Simulation summary

* Ni at the coincidence interface of Rh(111) with bcc Ta(110), one solute atom per 0.75 nm², matched at 6:5 surface cells, rotated by 19.5°, Ta strained by -0.4% and -2.4%: r²SCAN (remark: not checked against measurements; an idealized interface, with no sites tried inside the Ta; the host has moments that may be an artifact; the conductor would break within itself first) free-surface segregation energy from a substitutional site in bulk Rh (negative if bound) (solute on the Ta fracture surface) -0.36 eV
* Al segregated to the Rh(111)/Ru(0001) coherent interface, one solute atom per 0.75 nm², matched at 1:1 surface cells, rotated by 0°, Ru strained by -0.6% and -0.6%: r²SCAN (remark: not checked against measurements; an idealized interface, with no sites tried inside the Ru; the host has moments that may be an artifact; the conductor would break within itself first) free-surface segregation energy from a substitutional site in bulk Rh (negative if bound) (solute on the Ru fracture surface) 1.34 eV
* Sn at the coincidence interface of Rh(111) with N-terminated TiN(111), one solute atom per 1.00 nm², matched at 16:13 surface cells, rotated by 13.9°, TiN strained by -0.4% and -0.4%: r²SCAN (remark: not checked against measurements; an idealized interface, with no sites tried inside the TiN; the host has moments that may be an artifact) free-surface segregation energy from a substitutional site in bulk Rh (negative if bound) (solute on the Rh fracture surface) -1.47 eV